Crystal; System; Method; Remark; Reaction energy with each species adsorbed separately [eV]
reaction tmeda* → CH3N(CH3)CH2CHN(CH3)CH3* + H* on Co(0001); tmeda: tetramethylethylenediamine; r²SCAN+rVV10//rev-vdW-DF2; not checked against measurements; -0.28